Computed values

compound, space group, system, expt., theory, result
HfW₂O₈ (hafnium tungstate), P3̄m1, "Ta_W, on 1 of 6 sublattice sites", -, HSE06, calculated largest energy gap near the Fermi level 3.708 eV; calculated energy of the lowest unoccupied state relative to the highest occupied state 1.579 eV; total magnetic moment per cell 1 Bohr magnetons; largest on-site spin moment 0.687 Bohr magnetons
CaI₂ (calcium diiodide), R3̄m, -, CaI2 (P-3m1): band gap 6.0 eV, r2SCAN0, calculated largest energy gap near the Fermi level 5.605 eV; calculated energy of the lowest unoccupied state relative to the highest occupied state 5.605 eV
β-dibarium titanate, -, "Hf_Ti, on 1 of 4 sublattice sites", -, DD-PBE0, calculated largest energy gap near the Fermi level 6.568 eV; calculated energy of the lowest unoccupied state relative to the highest occupied state 6.568 eV
Ag₂Ga₂SSe₃, C2, "Al_Ga, on 1 of 8 sublattice sites", -, PBEsol, calculated largest energy gap near the Fermi level 0.525 eV; calculated energy of the lowest unoccupied state relative to the highest occupied state 0.525 eV
La₄O₉Y₂, P1, -, -, HISS, calculated largest energy gap near the Fermi level 6.030 eV; calculated energy of the lowest unoccupied state relative to the highest occupied state 6.030 eV
Al₂AsInSb₂, Imm2, "Ga_Al, on 1 of 18 sublattice sites", -, DD-RSH-CAM, calculated largest energy gap near the Fermi level 1.398 eV; calculated energy of the lowest unoccupied state relative to the highest occupied state 1.398 eV
AlAs₆Ga₅, P31m, "V_As⁰ (site 1 of 3), 36-atom supercell", -, HSE06, calculated largest energy gap near the Fermi level 0.777 eV; calculated energy of the lowest unoccupied state relative to the highest occupied state 0.000 eV
thortveitite-type scandium pyrosilicate, -, -, -, WC, calculated largest energy gap near the Fermi level 4.309 eV; calculated energy of the lowest unoccupied state relative to the highest occupied state 4.309 eV